DFT results

Calculations on a random substitutional alloy of Ca0.5Sr0.5Ta2O6 (space group Pnma, no. 62) with DFT-HSE06 yield a calculated band gap of 5.01 eV.
With DFT-HSE06, we obtain for a random substitutional alloy of AgAl0.75In0.25Te2 (space group I-42d, no. 122) a calculated band gap of 1.75 eV.